Compound; System; Functional; Remark; Interatomic distance between the reacting molybdenum and chlorine atoms at the transition state [Å]; Interatomic distance between the reacting chlorine and titanium atoms at the transition state [Å]
bare TiN(100); "reaction MoOCl4 → MoOCl3* + Cl* at a full inhibitor layer of aniline (bound by aniline → C6H6N* + ½ H2; 4.5 per nm²), 1.78 nm² cell"; r2SCAN+rVV10; an unconfirmed saddle; 3.15; 2.88